DFT results

| Crystal | Space group | Case | Functional | Remark | Bulk modulus [GPa] |
|---|---|---|---|---|---|
| Pb2Pd2SeS | #4 | 4/4 SL | MACE-MPA-0 (machine-learned potential) | - | 59 |
| CoScB2 | #38 | - | r2SCAN | doubtful: it relaxed to a cell whose proportions differ from the given one's by over 8% | 151 |
| NiCoPd4 | #129 | - | EAM (force field) | - | 183 |
| SnIr2Ge | #51 | 1/1 SL | PET-MAD-S 1.6 (machine-learned potential) | - | 168 |